Simulation summary

LAK on r²SCAN geometries gives MgZnO<sub>2</sub>(Pmc21):Mo_Zn 12.5%, 2.6×10²¹ cm⁻³ (ordered alloy, periodic neutral dopants, undoped r2SCAN lattice, site symmetry m, no SOC) (remark: not checked against measurements; the host is distorted throughout the cell; another form is close in energy, and other methods may prefer it; one dopant per cell can't show mixed charge states) a free-carrier-to-dopant ratio n<sub>free</sub>/N<sub>dop</sub> (carriers in host bands) of 0.00.
TASK on r²SCAN geometries predicts that MgZnO<sub>2</sub>(Pmc21):Mo_Zn 6.25%, 1.3×10²¹ cm⁻³ (ordered alloy, periodic array of neutral dopants, at the undoped r2SCAN lattice, site symmetry 1, no spin-orbit coupling) (remark: not checked against measurements; another form is close in energy, and other methods may prefer it; one dopant per cell can't show mixed charge states) has a free-carrier-to-dopant ratio n<sub>free</sub>/N<sub>dop</sub> (carriers in host bands) of 0.00.
HSE06 on r²SCAN geometries predicts that the F-43m InAs host with antimony incorporated at 3.12% of the arsenic lattice positions (5.6×10²⁰ cm⁻³) (periodic dopant array, charge state q = 0, cell fixed to the undoped r2SCAN+rVV10 lattice, no SOC) (remark: not checked against measurements) has a free-carrier-to-dopant ratio n<sub>free</sub>/N<sub>dop</sub> (carriers in host bands) of 0.00, a theoretical host E<sub>g</sub> without dopants of 0.381 eV and a theoretical doped-supercell band gap (filled to empty bands, sampled k-points) of 0.391 eV.
LAK on r²SCAN geometries predicts that the F-43m InSb host with bismuth incorporated at 3.12% of the antimony lattice positions (4.5×10²⁰ cm⁻³) (periodic dopant array, charge state q = 0, cell fixed to the undoped r2SCAN+rVV10 lattice, no SOC) (remark: not checked against measurements) has a free-carrier-to-dopant ratio n<sub>free</sub>/N<sub>dop</sub> (carriers in host bands) of 0.00.
TASK on r²SCAN geometries predicts that heavily cadmium-doped 4H-SiC (P6_3mc) with 1.56% carbon-site substitution (7.6×10²⁰ cm⁻³) (ordered neutral h-site dopants, 4 Si neighbors, undoped-host lattice (r2SCAN), site sym. 3m, w/o SOC) (remark: not checked against measurements; one dopant per cell can't show mixed charge states) has a free-carrier-to-dopant ratio n<sub>free</sub>/N<sub>dop</sub> (carriers in host bands) of 0.00.
DFT (r2SCAN) gives R3m InGaZnO<sub>4</sub> with 11.1% of the In atoms replaced by As (1.4×10²¹ cm⁻³) (periodically doped crystal, Ga and Zn segregated by layer, neutral dopants in a C<sub>s</sub> configuration, cell held at the pristine r2SCAN size and shape, no spin-orbit interaction) (remark: not checked against measurements; another form is close in energy, and other methods may prefer it; one dopant per cell can't show mixed charge states) a free-carrier-to-dopant ratio n<sub>free</sub>/N<sub>dop</sub> (carriers in host bands) of 0.00.
LAK on r²SCAN geometries gives GaN (space group P6_3mc) doped with 6.1×10²⁰ cm⁻³ of P replacing 1.39% of the N atoms (regularly spaced neutral dopants, constrained to the pristine r2SCAN cell, no SO coupling) (remark: not checked against measurements) a free-carrier-to-dopant ratio n<sub>free</sub>/N<sub>dop</sub> (carriers in host bands) of 0.00.
TASK on r²SCAN geometries predicts that O-doped SiGe (F-43m, 6.25% of Si sites substituted, 1.5×10²¹ cm⁻³) (ordered alloy, periodic array of neutral dopants, at the undoped r2SCAN lattice, site symmetry mm2, no spin-orbit coupling) (remark: not checked against measurements; the host is distorted throughout the cell; another form is close in energy, and other methods may prefer it; one dopant per cell can't show mixed charge states) has a free-carrier-to-dopant ratio n<sub>free</sub>/N<sub>dop</sub> (carriers in host bands) of 0.00.
r²SCAN on r²SCAN+rVV10 geometries gives 2H-stacked WS<sub>2</sub> (P63/mmc) in which ruthenium substitutes for 4.17% of the tungsten atoms (impurity density 7.7×10²⁰ cm⁻³) (bulk layered, fixed cell of the undoped crystal (r2SCAN+rVV10), periodic neutral dopants, C2v site, SOC excluded) (remark: not checked against measurements; another form is close in energy, and other methods may prefer it; one dopant per cell can't show mixed charge states) a free-carrier-to-dopant ratio n<sub>free</sub>/N<sub>dop</sub> (carriers in host bands) of 0.00.
DFT (r2SCAN) gives AlSb (F-43m) with Ge on 3.12% of the Al sites (5.4×10²⁰ cm⁻³) (periodic array of neutral dopants, at the undoped r2SCAN+rVV10 lattice, no spin-orbit coupling) (remark: not checked against measurements; one dopant per cell can't show mixed charge states) a free-carrier-to-dopant ratio n<sub>free</sub>/N<sub>dop</sub> (carriers in host bands) of 0.00.
r²SCAN on r²SCAN+rVV10 geometries gives 2H-stacked WS<sub>2</sub> (P63/mmc) in which iron substitutes for 4.17% of the tungsten atoms (impurity density 7.7×10²⁰ cm⁻³) (bulk layered crystal, neutral periodic doping, lattice not relaxed after doping (undoped r2SCAN+rVV10), site symmetry -6m2, without SOC) (remark: not checked against measurements; another form is close in energy, and other methods may prefer it; one dopant per cell can't show mixed charge states) a free-carrier-to-dopant ratio n<sub>free</sub>/N<sub>dop</sub> (carriers in host bands) of 0.00.
HSE06 on r²SCAN geometries predicts that the 3C polytype of SiC (F-43m) in which lead substitutes for 1.56% of the silicon atoms (7.6×10²⁰ dopants per cm³) (regularly spaced neutral dopants, constrained to the pristine r2SCAN cell, no SO coupling) (remark: not checked against measurements) has a free-carrier-to-dopant ratio n<sub>free</sub>/N<sub>dop</sub> (carriers in host bands) of 0.00, a theoretical host E<sub>g</sub> without dopants of 2.223 eV and a theoretical doped-supercell band gap (filled to empty bands, sampled k-points) of 2.208 eV.
HSE06 on r²SCAN geometries predicts that Zn<sub>2</sub>SnO<sub>4</sub> (P<sub>4122</sub>) with 25% Hf substitution for Sn (3.1×10²¹ cm⁻³) (regularly spaced neutral dopants, constrained to the pristine r2SCAN cell, no SO coupling) (remark: not checked against measurements) has a free-carrier-to-dopant ratio n<sub>free</sub>/N<sub>dop</sub> (carriers in host bands) of 0.00, a theoretical host E<sub>g</sub> without dopants of 3.228 eV and a theoretical doped-supercell band gap (filled to empty bands, sampled k-points) of 3.497 eV.
HSE06 on r²SCAN+rVV10 geometries gives 2H-MoSe2 (P63/mmc) with Ru on 4.17% of the Mo sites (6.7×10²⁰ cm⁻³) (bulk layered crystal, periodic array of neutral dopants, at the undoped r2SCAN+rVV10 lattice, site symmetry mm2, no spin-orbit coupling) (remark: not checked against measurements; another form is close in energy, and other methods may prefer it; one dopant per cell can't show mixed charge states) a free-carrier-to-dopant ratio n<sub>free</sub>/N<sub>dop</sub> (carriers in host bands) of 0.00.
HSE06 on r²SCAN geometries gives Zn<sub>2</sub>SnO<sub>4</sub> (P<sub>4122</sub>) with 25% Mo substitution for Sn (3.1×10²¹ cm⁻³) (regularly spaced neutral dopants, constrained to the pristine r2SCAN cell, no SO coupling) (remark: not checked against measurements; one dopant per cell can't show mixed charge states) a free-carrier-to-dopant ratio n<sub>free</sub>/N<sub>dop</sub> (carriers in host bands) of 0.00.
LAK on r²SCAN geometries predicts that InP (F-43m) with N on 1.56% of the P sites (3.1×10²⁰ cm⁻³) (periodic array of neutral dopants, at the undoped r2SCAN+rVV10 lattice, no spin-orbit coupling) (remark: not checked against measurements) has a free-carrier-to-dopant ratio n<sub>free</sub>/N<sub>dop</sub> (carriers in host bands) of 0.00.
r²SCAN on r²SCAN+rVV10 geometries gives 2H-stacked MoS<sub>2</sub> (P63/mmc) in which oxygen substitutes for 2.08% of the sulfur atoms (impurity density 7.7×10²⁰ cm⁻³) (non-SOC calculation, bulk layered phase, ordered array of charge-neutral dopants, undoped lattice constants from r2SCAN+rVV10) (remark: not checked against measurements) a free-carrier-to-dopant ratio n<sub>free</sub>/N<sub>dop</sub> (carriers in host bands) of 0.00.
LAK on r²SCAN geometries predicts that the F-43m AlSb host with oxygen incorporated at 1.56% of the antimony lattice positions (2.7×10²⁰ cm⁻³) (periodic neutral dopants, r2SCAN+rVV10 lattice of the undoped material, dopant site symmetry 3m, SOC not included) (remark: not checked against measurements; one dopant per cell can't show mixed charge states) has a free-carrier-to-dopant ratio n<sub>free</sub>/N<sub>dop</sub> (carriers in host bands) of 0.00.
HSE06 on r²SCAN geometries predicts that InGaZnO4 (R3m) with Lu on 11.1% of the Ga sites (1.4×10²¹ cm⁻³) (crystal with Ga and Zn in separate layers, periodic array of neutral dopants, at the undoped r2SCAN lattice, no spin-orbit coupling) (remark: not checked against measurements) has a free-carrier-to-dopant ratio n<sub>free</sub>/N<sub>dop</sub> (carriers in host bands) of 0.00, a theoretical host E<sub>g</sub> without dopants of 2.995 eV and a theoretical doped-supercell band gap (filled to empty bands, sampled k-points) of 3.094 eV.
TASK on r²SCAN geometries gives V-substituted Si<sub>3</sub>Ge (P-4m2, 6.25% of Ge atoms replaced, dopant density 7.5×10²⁰ cm⁻³) (ordered alloy, neutral dopants in a periodic supercell, undoped r2SCAN lattice parameters, without SOC) (remark: not checked against measurements; one dopant per cell can't show mixed charge states) a free-carrier-to-dopant ratio n<sub>free</sub>/N<sub>dop</sub> (carriers in host bands) of 0.00.
LAK on r²SCAN geometries predicts that c-BN:C (F-43m) with C_B on 1.56% of B sites, 1.3×10²¹ cm⁻³ (without spin-orbit coupling, r2SCAN cell size and shape kept as before doping, periodically spaced neutral dopants, local point group 3m) (remark: not checked against measurements; one dopant per cell can't show mixed charge states) has a free-carrier-to-dopant ratio n<sub>free</sub>/N<sub>dop</sub> (carriers in host bands) of 0.00.
TASK on r²SCAN+rVV10 geometries predicts that 2H-MoTe2 (P63/mmc) with O on 1% of the Te sites (2.6×10²⁰ cm⁻³) (bulk layered crystal, periodic array of neutral dopants, at the undoped r2SCAN+rVV10 lattice, no spin-orbit coupling) (remark: not checked against measurements) has a free-carrier-to-dopant ratio n<sub>free</sub>/N<sub>dop</sub> (carriers in host bands) of 0.00.
LAK on r²SCAN geometries predicts that GaN (space group P6_3mc) doped with 6.1×10²⁰ cm⁻³ of As replacing 1.39% of the N atoms (regularly spaced neutral dopants, constrained to the pristine r2SCAN cell, no SO coupling) (remark: not checked against measurements) has a free-carrier-to-dopant ratio n<sub>free</sub>/N<sub>dop</sub> (carriers in host bands) of 0.00.
LAK on r²SCAN geometries gives the F-43m GaP host with boron incorporated at 3.12% of the gallium lattice positions (7.7×10²⁰ cm⁻³) (regularly spaced neutral dopants, constrained to the pristine r2SCAN cell, no SO coupling) (remark: not checked against measurements) a free-carrier-to-dopant ratio n<sub>free</sub>/N<sub>dop</sub> (carriers in host bands) of 0.00.
LAK on r²SCAN geometries gives the F-43m GaAs host with phosphorus incorporated at 3.12% of the arsenic lattice positions (6.9×10²⁰ cm⁻³) (regularly spaced neutral dopants, constrained to the pristine r2SCAN cell, no SO coupling) (remark: not checked against measurements) a free-carrier-to-dopant ratio n<sub>free</sub>/N<sub>dop</sub> (carriers in host bands) of 0.00.
DFT (r2SCAN) predicts that InGaZnO<sub>4</sub> (R3m) with [Se_O] = 7.7×10²⁰ cm⁻³ (1.56% of all O sites) (Ga/Zn layer-ordered crystal, charge-neutral dopants repeated periodically, Ga_1Zn_3-coordinated site of symmetry 3m, cell at the pristine-host r2SCAN lattice, spin-orbit omitted) (remark: not checked against measurements; another form is close in energy, and other methods may prefer it) has a free-carrier-to-dopant ratio n<sub>free</sub>/N<sub>dop</sub> (carriers in host bands) of 0.00.
DFT (r2SCAN) gives In2O3 (Ia-3) with Bi on 1.56% of the In sites (4.8×10²⁰ cm⁻³) (periodic array of neutral dopants, site beside 6 O, at the undoped r2SCAN lattice, site symmetry -3, no spin-orbit coupling) (remark: not checked against measurements; another form is close in energy, and other methods may prefer it; one dopant per cell can't show mixed charge states) a free-carrier-to-dopant ratio n<sub>free</sub>/N<sub>dop</sub> (carriers in host bands) of 0.00.
HSE06 on r²SCAN geometries gives the F-43m InSb host with thallium incorporated at 3.12% of the indium lattice positions (4.5×10²⁰ cm⁻³) (periodic dopant array, charge state q = 0, cell fixed to the undoped r2SCAN+rVV10 lattice, no SOC) (remark: not checked against measurements) a free-carrier-to-dopant ratio n<sub>free</sub>/N<sub>dop</sub> (carriers in host bands) of 0.00, a theoretical host E<sub>g</sub> without dopants of 0.317 eV and a theoretical doped-supercell band gap (filled to empty bands, sampled k-points) of 0.261 eV.
LAK on r²SCAN geometries predicts that the F-43m InP host with carbon incorporated at 1.56% of the indium lattice positions (3.1×10²⁰ cm⁻³) (periodic neutral dopants, r2SCAN+rVV10 lattice of the undoped material, dopant site symmetry 3m, SOC not included) (remark: not checked against measurements; another form is close in energy, and other methods may prefer it; one dopant per cell can't show mixed charge states) has a free-carrier-to-dopant ratio n<sub>free</sub>/N<sub>dop</sub> (carriers in host bands) of 0.00.
TASK on r²SCAN+rVV10 geometries predicts that 2H-stacked WSe<sub>2</sub> (P63/mmc) in which carbon substitutes for 2.08% of the selenium atoms (impurity density 6.7×10²⁰ cm⁻³) (non-SOC calculation, bulk layered phase, ordered array of charge-neutral dopants, undoped lattice constants from r2SCAN+rVV10) (remark: not checked against measurements; one dopant per cell can't show mixed charge states) has a free-carrier-to-dopant ratio n<sub>free</sub>/N<sub>dop</sub> (carriers in host bands) of 0.00.